Simulation summary

When a sheet of VS2 (-2.4% biaxial strain in its plane) is calculated with HSE06 (remark: doubtful), the largest spin moment on one atom is 0.916 μB.
We ran PBE+U on Li3MnB2O6 [P21/c] and found that its largest spin moment on one atom is 3.880 μB.
We ran PBEsol on Al2EuSi2 [#164] and found that its largest spin moment on one atom is 6.485 μB.
When CoCr3Mg2O8 [#12] is calculated with r²SCAN, the largest spin moment on one atom is 2.870 μB.